Calculations on rhombohedral HgZn<sub>3</sub>S<sub>4</sub> (space group R3m) with DFT (PBEsol) yield a hole mass (harmonic mean over directions) of 0.371 m_e, a shear modulus (Hill average) of 27.76 GPa, a Young's modulus (Hill average) of 73.83 GPa, an elastic constant C11 of 112.0 GPa and an elastic constant C12 of 50.35 GPa.

With DFT (PBEsol), we obtain for Sr4PbSe5 (space group I4/mmm) (on the lattice of Sr4PbS5) a hole mass (harmonic mean over directions) of 0.156 m_e.